[optB88-vdW] (1 0 0)-oriented tetragonal InZn₂Au₂ surface [I4/mmm, tetragonal], 9.2 Å thick (remark: doubtful: it includes the strain energy of another functional's geometry): γ_surf = 0.91 J/m2
[hybrid DFT (HSE06)] monoclinic Ni₄Pd₃Co [C2/m, monoclinic]: maximum local spin moment = 2.341 Bohr magnetons